Computed values

formula  space group  case  method  remark  result
Ni3Si  Pm-3m  Ge in solid solution, rich limits set by the pure elements or spontaneous vacancies, ignoring other compounds  RPBE on r²SCAN geometries  the same calculation in r2SCAN missed its lab check; this route is in doubt  Ni-rich equilibrium activation enthalpy of diffusion via V_Ni, with its most stable site as the zero of energy 3.73 eV; equilibrium activation energy Q for diffusion via Ni vacancies in the Si-rich limit, measured from its lowest-energy site 1.49 eV
reaction Ti(CH3)2Cp2* → Ti(cyclo[CCHCHCHCH])(CH3)2(Cp)* + H* on Si-terminated C54-TiSi2(111) precovered with 5.5 I per nm²  -  1.82 nm² cell  r²SCAN+rVV10//rev-vdW-DF2  the same calculation in rev-vdW-DF2 missed its lab check on clean surfaces' barriers; the surface itself rearranges; the layer rearranges into a higher form than its reference, and a lower one may exist  activation energy from the adsorbed reactant 1.40 eV; E_TS − E(gas-phase reactant) 0.77 eV
unsupported (101) thin film of I41/amd anatase TiO2 with a thickness of 6 metal-atom layers  -  2×1 cell, bare, doped with 2 Al for Ti and 1 O vacancy per 39 Å² cell, dopants in the middle layers  r²SCAN+rVV10  not checked against measurements  mean effective coordination number (ECoN) of Al 4.9; mean Al bond distance 1.822 Å; average q_Bader(Al) 2.50 e; shortest Al–Al distance 3.37 Å; d_min(Al–V_O) 2.11 Å; mean per-bond change in bond vector at large distances from the dopants 0.02 Å
α-cristobalite SiO2 (101) with silanol number α_OH = 4.9 nm⁻² (single silanols)  -  surface O atom (bonded to H and Si, and to B of the adsorbate; donating an H bond to O; 0.1 Å below the adsorbate-free surface's top heavy atom) beside intact adsorbed BI3, coverage 0.61 per nm²  r²SCAN on r²SCAN+rVV10 geometries  -  O Bader charge (ground state) -1.59 e; Bader charge on O in the core-hole state, including the charge of the hole -0.99 e
ordered Hf0.5Zr0.5O2  Pc  strontium on the hafnium site, polar orthorhombic phase, Hf and Zr in alternate (001) planes, charge -1, spin 1/2, about C1 symmetry  PBEsol on HSE06 geometries  this charge is never the stable one  total net spin on hafnium atoms -0.01 electrons; total net spin on oxygen atoms 0.99 electrons; total net spin on strontium atoms 0.02 electrons; total net spin on zirconium atoms 0.00 electrons
AlAs (F-43m) with C on 6.25% of the As sites (1.4×10²¹ cm⁻³)  -  periodic array of neutral dopants, at the undoped r2SCAN lattice, no spin-orbit coupling  HSE06 on r²SCAN geometries  not checked against measurements  ΔE_V on doping (host-core aligned) 0.153 eV; Bloch character retained by the valence band edge 96 %; percentage contribution of carbon to the valence band maximum (VBM) 2.8 %; doping-induced conduction band edge shift (aligned at the host cores) 0.024 eV; CBM spectral weight 89 %; C character at the bottom of the conduction band 2.3 %
RuCl2(CO)3 adsorbed on Ru(0001) precovered with 7.9 CO per nm²  -  1.02 nm² cell  rev-vdW-DF2  -  Bader net charge Q_ads -0.81 e; work-function difference between the surface with and without the adsorbate -0.14 eV; wavenumber of the stiffest harmonic adsorbate mode 2058 cm^-1
non-crystalline In–Ga–Zn oxide with [In]:[Ga]:[Zn] = 1:3:6  -  O atom (bonded to 1 Ga and 2 Zn at 1.83 to 1.98 Å), defect-free, quenched sample 5  DFT (r2SCAN)  such values missed their lab check; a learned potential made the glass; the sign means little, as η is near 1  ¹⁷O quadrupolar coupling constant C_Q 4.91 MHz; quadrupolar asymmetry parameter η_Q 0.91
a-InGaZnO4 cooled at a rate of 3 × 10¹² K/s  -  Ga atom (bonded to 4 O; 3.03 Å from the defect) at an O vacancy with one H 4.4 Å away (charge +1; as H on metal; the missing O was bonded to 2 Ga and 1 Zn; the metals nearest to the vacant site are Ga at 1.8 Å, Ga at 2.0 Å, Zn at 2.7 Å, Zn at 2.9 Å and Zn at 3.2 Å)  HSE06 on r²SCAN geometries  such values missed their lab check; a learned potential made the glass  ⁷¹Ga quadrupole coupling C_Q (eQV_zz/h) -20.7 MHz
HfB2  P6/mmm  cobalt interstitial  PBEsol on r²SCAN geometries  not checked against measurements; may not be converged with the cell's size; it pushes an atom of B off its site  E_sol(Co) vs. bulk Co 6.64 eV
beta-Ga2O3  C2/m  C on O's site next to Sn on Ga's site, charge +1, on the O site with 3 Ga at 1.84 to 1.94 Å and the Ga site with 6 O at 1.94 to 2.07 Å, atom: C with 1 O at 1.58 Å, 2 Ga at 1.94 Å and 1 Sn at 2.09 Å, part of the defect  HSE06 ΔSCF on r²SCAN geometries  such values missed their lab check  C 1s core-level binding energy shift relative to interstitial C in charge state +4 -8.06 eV
bilayer of GaSe-type GaInS2 (S-In-Ga-S from the bottom) on HfSe2 in AbC BccB stacking  -  sites lettered from the bottom, anions in capitals, strained to a common lattice  rev-vdW-DF2  not checked against measurements  E_VBM − E_vac (top side) -5.390 eV; conduction band edge E_c relative to the vacuum level on the upper side -4.904 eV
the reaction SiI2N(CH3)2* → N(CH3)2* + SiI2* on Si/Ti-terminated Ti5Si3(0001)  -  -  harmonic transition-state theory on r²SCAN+rVV10//rev-vdW-DF2  the same calculation in rev-vdW-DF2 missed its lab check on barriers; run without spin, with rev-vdW-DF2's change with spin added; the program warned about an electronic state  log10 k_fwd (s⁻¹) at 200 °C -1.0; log10 k_fwd (s⁻¹) at 300 °C 1.6; log10 k_fwd (s⁻¹) at 400 °C 3.4; lg(k_rev/s⁻¹) at 300 °C, site-normalised, unit coverages -1.1
reaction Si(OH)3-SiH2F + OH⁻ (Si-Si cleavage, aqueous, Si cluster model)  -  3 further explicit waters, etchant at 1 mol/L, associative path  DLPNO-CCSD(T)/CBS//B3LYP-D4 plus ωB97M-V/SMD solvation  this method missed its lab check  Gibbs free energy barrier at 25 °C (largest rise from the reactants or any preceding minimum) 51.6 kJ/mol; log10 k (Eyring, per bond, k in s⁻¹, 25 °C, 1 M etchant) 3.7
Nb  Im-3m  self-supporting film (orientation (110), thickness 0.7 nm), 3 atomic layers, with 6.4 O atoms/nm² adsorbed in an ordered layer on the top face, 300 K, current along [001]  RPBE on rescaled r²SCAN geometries  not checked against measurements  width-normalized ballistic conductance 11.3 G₀/nm; ballistic conductance per unit cross-sectional area 1.23 ×10¹⁵ S/m²; ballistic conductance per unit area relative to bulk 0.651; CRTA conductivity divided by the bulk value at identical τ 0.454; ballistic conductance ratio G/G_clean (same crystallographic direction) 0.716
CH3NH* on Al-terminated NiAl(100)  -  -  optB88-vdW//rev-vdW-DF2  the same calculation in rev-vdW-DF2 missed its lab check  formation energy referenced to gas-phase CH4, NH3 and H2 -0.88 eV
(001)-oriented monoclinic HfO2 between two (111)-oriented TiN electrodes  -  O atom (bonded to 3 Hf at 2.05 to 2.11 Å; 2.5 Å from the defect's centre; 3.3 Å into the monoclinic HfO2(001) from the electrode's outer plane) at interstitial O (0.9 Å outside the electrode's outer plane) in a stack  LAK ΔSCF on r²SCAN geometries  atoms' shifts narrowly missed their lab check; one small model of the interface; the shift's zero is unsure by a few tenths of an eV  O 1s binding energy shift referenced to the average in defect-free monoclinic HfO2(001) at 3–5.5 Å from the metal -0.17 eV
amorphous In-Ga oxide (In:Ga = 1:5)  -  Ga atom (bonded to 4 O; 3.50 Å from the defect) at an O vacancy holding one H (charge -1; as H on metal; the missing O was bonded to 3 Ga; nearest metals Ga at 1.8 Å, Ga at 1.8 Å, Ga at 2.6 Å, Ga at 3.4 Å and Ga at 3.5 Å)  HSE06 on r²SCAN geometries  such values missed their lab check; a learned potential made the glass; metals trap two of the electrons, and in HSE06 such forms are almost never as stable as charge +1; includes a lasting rearrangement of the glass  ⁷¹Ga quadrupole coupling C_Q (eQV_zz/h) 19.2 MHz
lone CO2 molecule on free-standing 2D h-BN with an 16-atom vacancy of four rings in a pyrene arrangement, the pore rim of 10 atoms each carrying one H  -  the relaxed defect's two sides differ, and one is called the upper  RPBE-D3(0) on r²SCAN+rVV10 geometries  r2SCAN+rVV10 missed its lab check on the few such cases measured; partly strain, at r2SCAN+rVV10's lattice constant  sieving barrier relative to the upper-side physisorption well 0.046 eV
gas-phase VCl4 + AlI3 ligand-exchange product complex before dissociation into VCl3I and AlClI2  -  doublet  PBE0-D3(BJ)//ωB97X-D3(BJ)  not checked against measurements  enthalpy change from the free reactants at 298 K -64.0 kJ/mol
hydrogenated amorphous silicon carbon nitride (SiCN:H) with 21 at.% H (model composition Si46N32C26H28)  -  reaction Si-H + H2 → Si-H + H2 of one molecule with one Si-H bond, at one 1.46 Å bond picked for a low product, with the attacked Si bonded to 1 H, 2 N and 1 C, and the leaving H to 1 Si, in the product  r²SCAN+rVV10  the glass is a bond-switching model  r(Si_attacked–H_mol) for the molecule's attacking atom 1.46 Å
the reaction CH3OH* → CH3O* + H* on Ir(111) precovered with 1.9 (MeCp) per nm²  -  1.61 nm² cell  rev-vdW-DF2  -  O-H bond length in the transition state (breaking bond) 1.41 Å; absolute value of the transition-state imaginary frequency, frozen slab 995 cm^-1; net Bader charge on the adsorbate in the activated complex -0.25 e; ZPE correction to E_a,fwd -0.17 eV
amorphous indium-zinc oxide (5:1 In:Zn)  -  In atom (bonded to 6 O at 2.07 to 2.36 Å), defect-free, quenched sample 4  DFT (r2SCAN)  such values missed their lab check, which had only other elements; a learned potential made the glass  quadrupole coupling constant C_Q of ¹¹⁵In -235 MHz; quadrupolar asymmetry parameter η_Q 0.83
hexagonal GaN  -  pair made of scandium on the gallium site and lithium on the gallium site, charge -2, Cs symmetry, local vibrational mode: the highest of 9, mostly of atoms other than the defect's Li  PBEsol at r²SCAN's lattice  may lie within the host's longitudinal optical band  harmonic vibrational wavenumber 739 cm^-1
aqueous-phase oxidation of GeH2(OH)-SeGeH3 (a model cluster for GeSe) with Br2 at the Ge-Se bond  -  3 further explicit waters, etchant at 1 mol/L, multistep oxidation  ωB97M-V/SMD//B3LYP-D4  this method missed its lab check  relative Gibbs energy of the intermediate (bond unbroken, 25 °C, separated reactants = 0) 2.3 kJ/mol; product-complex free energy at 25 °C, referenced to the free reactants -76.8 kJ/mol
the reaction Al(N(CH3)2)3* → Al(N(CH3)2)2* + N(CH3)2* on Al-terminated RuAl(100) precovered with 14.9 Al per nm²  -  1.61 nm² cell  optB88-vdW//rev-vdW-DF2  the same calculation in rev-vdW-DF2 missed its lab check on clean surfaces' barriers; the layer is metastable  E_TS − E(gas-phase reactant) -1.53 eV; E_TS(covered) − E_TS(clean), both relative to the gas phase 0.74 eV
RuSi  Pm-3m  in shear on (110) along [1-11], other stresses relaxed  DFT-PBEsol  not checked against measurements; in r2SCAN an instability sets in before the peak  critical engineering shear strain at the stress peak 19.7 %
Co  P63/mmc  F migration by the interstitial mechanism, ferromagnetic  RPBE + harmonic transition-state theory  not checked against measurements; most of the impurity would be trapped at vacancies, so a measured diffusivity would be lower  common logarithm of the diffusion constant in m² s⁻¹ at 100 °C -12.3; common logarithm of the diffusion constant in m² s⁻¹ at 400 °C -9.7; common logarithm of the diffusion constant in m² s⁻¹ at 800 °C -8.6; activation energy for diffusion from the Arrhenius slope at 400 °C 0.42 eV; base-10 logarithm of the Arrhenius prefactor for diffusion in m²/s at 400 °C -6.6
the aqueous cleavage of the Si-H bond of Si(SiH3)(OH)2-H (a cluster model of silicon) by acid hydrolysis with H3O⁺  -  3 further explicit waters, etchant at 1 mol/L, direct path with no adduct  ωB97M-V/C-PCM//B3LYP-D4  this method missed its lab check; the change with temperature is unreliable; probably too high, as the hydronium must stay beside the bond  log10 k (Eyring, per bond, k in s⁻¹, 80 °C, 1 M etchant) -6.2; log10 k (Eyring, per bond, k in s⁻¹, 160 °C, 1 M etchant) -4.4
Ni  Fm-3m  in shear on (110) along [001], other stresses relaxed  DFT-PBEsol  -  change in volume when sheared to 1.4% strain 0.0 %; change in volume when sheared to 3.5% strain 0.1 %; change in volume when sheared to 7% strain 0.5 %; change in volume when sheared to 10.5% strain 1.0 %; change in volume when sheared to 14% strain 1.7 %
near-interfacial Al atom occupying one Si site in a stack of SiO2 on the polar planes of 4H-SiC  -  3.2 Å into the 4H-SiC from interface 1, the Si face, (0001), of 4H-SiC against SiO2  HISS  one site in one model; shallow levels aren't counted  trap charge state in equilibrium with E_F at E_v of 4H-SiC 0.00 e; q at E_F = E_CBM (4H-SiC) -1 e
slab model of the tetragonal HfO2 (112) surface (P42/nmc, free-standing, 8 cation layers)  -  indexed on a 3.6 × 3.6 × 5.2 Å cell, with 1 × (3 O replaced by 2 N) on each face per 36 Å² cell  r²SCAN+rVV10  not checked against measurements; it may have no barrier to the lower form; only metastable  mean cation q_Bader (cation layer 1 from the surface, two-face average) 2.43 e; mean cation q_Bader (cation layer 2 from the surface, two-face average) 2.57 e; mean cation q_Bader (cation layer 3 from the surface, two-face average) 2.65 e; mean cation q_Bader (cation layer 4 from the surface, two-face average) 2.66 e